First-principles data

YCu4Si2 (space group P42/mnm) by DFT-r2SCAN => density 6.60 g/cc, energy relative to competing phases 55 meV atom⁻¹, cohesive energy (E_coh) 4.54 eV atom⁻¹, electronic density of states at the Fermi level N(E_F) 0.32 per eV per atom
Ruddlesden–Popper Sr4Ti3O10 by DFT-HSE06 => ΔE_f -3.2 eV atom⁻¹
Ag2ZnSnSeS3 (space group Cm) by DD-r2SCANH with spin-orbit coupling => theoretical E_gap 1.3 eV
CaGeF6 (space group Fm-3m) by DFT-r2SCAN => total magnetic moment per atom 0.0 μ_B/atom
Ba2YInTe5 (space group Cmc21) by DFT-r2SCAN => total magnetic moment per atom 0.0 μ_B/atom
Ba2InOsO6 (space group Fm-3m) by DFT-r2SCAN => V/N 14 A^3/atom
V4Ge2C (space group P-62m), (11-20) surface by PET-MAD => ΔE_ads of undissociated H2O (relaxed and computed with an ML potential) -1.43 eV
Pr2Sn2O7 pyrochlore by DFT-HSE06 (remark: without spin-orbit coupling) => n-type Fermi surface complexity factor N_v*K* from HSE06 1, m_e* (HSE06, lightest direction) 0.34 m0, effective mass m* of electrons along the axis of largest mass from the HSE06 hybrid functional 0.34 m0, min[E_CB2(k) − E_CB1(k)] for k near the CBM (HSE06) 1.69 eV, assured Fermi surface complexity factor for electrons from HSE06 1, assured HSE06 electron DOS effective mass 0.33 m0
perovskite LaLuO3 by r2SCAN+rVV10 => total magnetic moment per atom 0.0 μ_B/atom
TmNiSn (space group Pnma), (201) surface, no spin by r2SCAN+rVV10 => work function Φ 3.8 eV
TlI (space group Cmcm), (010) surface by r2SCAN+rVV10 (remark: about 0.3 eV more on a face of like energy) => electron affinity (semilocal DFT) 2.94 eV, ionisation energy I at the semilocal level 5.29 eV [measured: TlI (Cmcm): electron affinity 3 eV, ionisation energy 5.6 eV (p-type)]
Na3Sr3Bi2P (space group P-62m) by r2SCAN+rVV10 => V/N 30 A^3/atom
AgSbTe (space group C2/m), (101) surface by r2SCAN+rVV10 (remark: perhaps lowered by a distortion) => γ_surf 0.4 J/m^2
Ba3Sc4O9 (space group R-3m), wavelength: 589 by DFT-HSE06 => HSE06 refractive index at 589 nm 2.00, optical birefringence at a wavelength of 589 nm based on the HSE06 electronic structure 0.056
AgCuZnSiTe4 (space group Pc), (011) surface by DFT-r2SCAN => γ_surf 0.2 J/m^2
Ca5Ga2N4 (space group Cmce) by DFT-PBEsol (remark: the magnetic order is undecided) => total magnetic moment per atom 0.1 μ_B/atom
Ba2Y2O5 (space group C2/m) by an optimally tuned hybrid with spin-orbit coupling => theoretical E_gap 5.0 eV
MnP2O7 (space group P63/m) by r2SCAN+U => density 3.10 g/cc, energy relative to competing phases 9 meV atom⁻¹
TiZn8Si7Sb16 (space group I-4), (105) surface by DFT-r2SCAN (remark: may be polar) => γ_surf 0.7 J/m^2
KPrO2 (space group R-3m) by DFT-r2SCAN (remark: 4f moments left out) => total magnetic moment per atom 0.0 μ_B/atom
LuSn3 (space group Cmcm) by DFT-r2SCAN => density 8.56 g/cc, energy relative to competing phases 18 meV atom⁻¹, cohesive energy (E_coh) 3.89 eV atom⁻¹, electronic density of states at the Fermi level N(E_F) 0.34 per eV per atom
Pt2Bi3Sb (space group P21), (100) surface by DFT-r2SCAN => energy of hydrogen adsorption with the regularized-restored SCAN (r²SCAN) functional -0.07 eV, energy of sulfur adsorption with the regularized-restored SCAN (r²SCAN) functional -0.04 eV, r2SCAN adsorption energy of H relative to that of S -0.03 eV
CaGa2Te4 (space group I422) by r2SCAN+rVV10 => V/N 31 A^3/atom
GaSb15Br48 (space group Cm) by HSE06+D3 => theoretical E_gap 3.4 eV